Calculated properties

Within HSE06, cubic RuSe2 is found to have a computed direct gap E_g,dir of 1.236 eV. Within HSE06, a free-standing 2D crystal of ordered Cd0.5Zn0.5Cl2 is found to have a computed direct gap E_g,dir of 5.495 eV. Within r²SCAN, In3Al3AsSb5 (Pmm2) is found to have a computed direct gap E_g,dir of 0.784 eV. Within GW (G₀W₀@PBE), ordered Mg0.25Zn0.75S0.5Se0.5 (No. 156) (pressure: 4 GPa) is found to have a computed direct gap E_g,dir of 3.166 eV.